Calculated properties

* reaction Ir(MeCp)(chd)* + H* → Ir(chd)* + MeCpH* on Ir(211) precovered with 5.5 H per nm², 1.82 nm² cell, MeCpH: 1-methylcyclopentadiene, chd: 1,3-cyclohexadiene: rev-vdW-DF2 (remark: the barrier may be too low, as DFT didn't follow the whole path; a lower path may have been missed) d(Ir–C) at the transition state for the bond being cleaved 2.46 angstrom, C-H bond length in the transition state (forming bond) 1.51 angstrom, modulus of the imaginary harmonic frequency of the transition structure on a rigid slab 818 1/cm, net QTAIM charge on the adsorbate in the transition state -0.07 e, ZPE correction to the forward barrier -0.02 eV